ordered In$_{0.75}$Ga$_{0.25}$As$_{0.625}$Sb$_{0.375}$ (Cm, monoclinic), neutral antimony monovacancy (V$_\text{Sb}$) (site 1 of 3), pure-element reservoirs, 32-atom supercell | DFT (LDA) (remark: doubtful: it includes the strain energy of another functional's geometry) | formation energy: 2.37 eV
V$_{11}$Cr (Cmmm, orthorhombic), (0 1 0) face, 12.5-Å-thick slab | HSEsol (remark: doubtful: it includes the strain energy of another functional's geometry) | γ$_{surf}$: 2.86 J/m^2
LiCrCoIO$_{6}$ (R3, rhombohedral) | hybrid DFT (HSE06) (remark: doubtful: it includes the strain energy of another functional's geometry) | energy of mixing ΔE$_{mix}$ (reference states: LiCo$_{2}$IO$_{6}$ and LiCr$_{2}$IO$_{6}$, both in space group R3): 12.89 meV atom⁻¹
Mg4Ta3TiN8 (R-3m), neutral Ti-on-Mg antisite (site 1 of 2), 32-atom cell, from the pure elements | DFT-PBEsol | formation energy: -1.32 eV
TiMn$_{2}$Ga$_{3}$ (Cmmm, orthorhombic) | MACE-MPA-0 (machine-learned potential) | E$_{f}$: -0.28 eV atom⁻¹
URhGa (P-62m, hexagonal), neutral rhodium monovacancy (V$_\text{Rh}$) (next to 3 Ga and 6 U), supercell size: 27 atoms | DFT-PBEsol | DOS within ~0.4 eV of E$_{F}$: 1.526 states/eV per atom | DOS spin polarization near E$_{F}$: 16.66 % | net spin magnetization integrated over the cell: 5.971 μB | max. atomic spin moment m$_{s}$: 1.051 μB
Zr$_{2}$SOH$_{2}$Br$_{2}$ (Pm, monoclinic) | HSE06+D3 | m$_{e}$*: 1.56 m_0
ordered Mg$_{0.5}$Cd$_{0.5}$S (Pna2$_{1}$, orthorhombic), (1 0 0) face, 10.6-Å-thick slab | HSEsol | IP: 6.87 eV
BaO (P63/mmc), (10-10) surface, 15.6 Å film | HSEsol (remark: doubtful: it includes the strain energy of another functional's geometry) | γ$_{surf}$: 0.51 J/m^2
Bi$_{2}$S$_{2}$Te (C2/m, monoclinic) | r²SCAN+D3(BJ) | mean atomic volume: 28.9 Å³ per atom
ordered Sn$_{0.5}$Si$_{2}$Ge$_{1.5}$C (Imm2, orthorhombic) | DFT (r2SCAN) | calculated VBM–CBM gap: 0.00 eV
TiMo$_{2}$Si$_{2}$Ge$_{4}$ (C2, monoclinic) | DFT (r2SCAN) | calculated VBM–CBM gap: 0.00 eV
Ag$_{2}$SnTe$_{3}$ (Cmc2$_{1}$, orthorhombic), (1 0 0) face, 6.7-Å-thick slab | HISS | CBM depth below vacuum: 4.18 eV
CaNi4Ga8 (C2/m) | hybrid DFT (HSE06) | DOS within ~0.4 eV of E$_{F}$: 0.264 states/eV per atom
Y$_{3}$Ru$_{2}$Ge$_{4}$ (C2/m, monoclinic), (0 1 0) face, 8.6-Å-thick slab | DFT (r2SCAN) | mean nearest-neighbor separation: 2.584 Å | slab thickness d between the centres of the outermost atoms: 6.688 Å | separation of the closest pair of atoms: 2.344 Å
RbTmO$_{2}$ (R-3m, rhombohedral) | DFT (r2SCAN) (remark: doubtful: the run may have ended in a false, metastable or unconverged electronic or spin state) | DOS within ~0.2 eV of E$_{F}$: 1.380 states/eV per atom | Fermi-surface average of v$_{F}$: 0.132 10⁵ m/s | DOS spin polarization near E$_{F}$: -100 %
GdPd$_{2}$Si (Pnma, orthorhombic), (1 0 0) face, 7.3-Å-thick slab | hybrid DFT (HSE06) (remark: doubtful: it includes the strain energy of another functional's geometry) | γ$_{surf}$: 1.62 J/m^2
MgSc3Ni2 (P4/mmm), (110) surface, 8.9 Å film | r²SCAN+rVV10 | work function: 3.51 eV
Ag$_{3}$AsSe$_{4}$ (P-43m, cubic), germanium substitutional on arsenic (Ge$_\text{As}$), 1/4 substitution | DFT (LDA) | DOS within ~0.4 eV of E$_{F}$: 0.477 states/eV per atom
Na$_{2}$LiRhH$_{6}$ (Fm-3m, cubic), lead substitutional on lithium (Pb$_\text{Li}$), 1/4 substitution | DFT (LDA) (remark: doubtful) | net spin magnetization integrated over the cell: 0.369 μB | max. atomic spin moment m$_{s}$: 0.047 μB
WAl12 (Im-3), Zr substituting for Al, 1 in 24 | DFT-PBEsol | DOS within ~0.4 eV of E$_{F}$: 0.389 states/eV per atom
HgLiK₂F₆ (Fm3̄m) | DFT (LDA) | bulk modulus: 64 GPa
Mn$_{3}$Pt$_{2}$Ni$_{5}$ (Pmmm, orthorhombic), (1 1 0) face, 4.2-Å-thick slab | DFT (LDA) (remark: doubtful: it includes the strain energy of another functional's geometry) | γ$_{surf}$: 2.55 J/m^2
ordered In$_{0.5}$Ga$_{0.5}$AlS$_{3}$ (C2/c, monoclinic), neutral sulfur monovacancy (V$_\text{S}$) (next to 1 Al, 1 Ga and 1 In), pure-element reservoirs, 40-atom supercell | r²SCAN+rVV10 | formation energy: 2.51 eV
Ca$_{2}$AgGa$_{3}$Ge$_{4}$ (C222, orthorhombic), lithium substitutional on gallium (Li$_\text{Ga}$) (4-fold site), 1/9 substitution | MACE-MPA-0 (machine-learned potential) (remark: doubtful) | energy of substitution: -1.00 eV
HfTi$_{2}$N$_{3}$ (P4/nmm, tetragonal), carbon substitutional on nitrogen (C$_\text{N}$) (next to 6 Ti), 1/24 substitution | hybrid DFT (HSE06) | DOS within ~0.4 eV of E$_{F}$: 0.300 states/eV per atom
CuAl2-type Ta$_{2}$Ni, lithium substitutional on nickel (Li$_\text{Ni}$), doped with 25% lithium | DFT (r2SCAN) | unit-cell edge length a: 6.221 Å | lattice parameter c: 4.812 Å | average distance from the dopant site to its 10 nearest neighbors: 2.606 Å | per-atom volume change ΔV/V$_{0}$: 0.432 %
AcFI$_{2}$, tellurium substitutional on iodine (Te$_\text{I}$) in a sheet, 1/18 substitution | hybrid DFT (HSE06) (remark: doubtful: differences from other cells or methods may come from unequal k-meshes, smearings or other settings) | calculated largest energy gap near the Fermi level: 2.512 eV
Sc$_{2}$ZrN$_{2}$ (R-3m, rhombohedral), (11-20) face, 6.4-Å-thick slab | DFT (r2SCAN) | work function: 3.02 eV
Ca2Au3Sn2 (C2/m), neutral Sn vacancy (13-fold site), 42-atom cell | DFT (r2SCAN) | DOS within ~0.4 eV of E$_{F}$: 0.306 states/eV per atom
Pt$_{2}$CuIn$_{4}$ (R-3m, rhombohedral) | DFT-PBEsol | DOS within ~0.4 eV of E$_{F}$: 0.438 states/eV per atom
PtPb$_{2}$ (I4/mcm, tetragonal), bismuth substitutional on lead (Bi$_\text{Pb}$), 1/16 substitution | r²SCAN+rVV10 | DOS within ~0.4 eV of E$_{F}$: 0.451 states/eV per atom